With optB88-vdW, we obtain for Cu3Cd (Pm-3m, #221) (in the unit cell of Au3Cd) (remark: doubtful) a mean Fermi speed of 10.23 10⁵ m/s.
Calculations on BeMg3Te4 (Cm, #8) with r2SCAN meta-GGA yield a mean shortest distance from Te to any other atom of 2.570 Å.
Calculations on NaSr2LaSe4 (P2/m) (-1.5% biaxial strain in the (001) plane, other dimensions held) with r2SCAN meta-GGA (remark: without LO-TO splitting) yield a highest-frequency Γ mode without LO–TO splitting of 186 cm-1.
Calculations on ordered BeS0.5Se0.5 (I-42d, #122) ([100] axis strained uniaxially by -0.8%) with r2SCAN meta-GGA yield a lattice parameter c of 10.06 Å, a volumetric mass density of 3.403 g/cm3, a mean NN distance of 2.146 Å, a distance from beryllium to the closest atom in its first coordination shell of 2.119 Å, a longest Be–X distance (X = first-shell neighbor) of 2.225 Å and a mean transverse strain ε_trans of 0.230 %.
Calculations on MnPb2 (I4/mcm) (+4.5% shear strain between [110] and [001]) with r2SCAN meta-GGA yield a total magnetic moment per atom of 0.0 μB/atom.
Calculations on Zr3V3C2N4 (P3m1, #156) with MACE-MPA-0 (machine-learned potential) yield a volume of 11 Å³/atom.
Calculations on Ti4PAsBiSb (P2/m, #10) with DFT (PBEsol) yield a lowest ω_opt(Γ) (< 0 if imaginary) of 60.67 cm-1.
Calculations on Ba2MnO3 (Immm, #71) (in the unit cell of Sr2MnO3) with PET-OMat-S (machine-learned potential) yield a lowest ω_opt(Γ) (< 0 if imaginary) of -157.0 cm-1.
Calculations on ordered Sn0.25Ge0.75Se0.5Te0.5 (Cm, #8) with PET-OMat-S (machine-learned potential) yield a volume of 27 Å³/atom.
Calculations on CuZnHgBSe4 (I-4, #82) (in the unit cell of CuZnHgBS4) with MACE-MPA-0 (machine-learned potential) (remark: without LO-TO splitting) yield a highest-frequency Γ mode without LO–TO splitting of 636 cm-1.
In the lab, unstrained MnO (Fm-3m) shows an ordered moment of 4.892 μB (for Mn, bulk). Calculations on MnO (R3m) (on the lattice of CoO) with HSE06 hybrid DFT yield a maximum phonon frequency at Γ (simulation cell) of 590.1 cm-1 and a largest atomic spin magnetic moment of 4.062 μB.
With r2SCAN meta-GGA, we obtain for Mg2Zn3Al (R-3m) (-1.6% biaxial strain in the (0001) plane) (remark: without LO-TO splitting) a highest-frequency Γ mode without LO–TO splitting of 346 cm-1.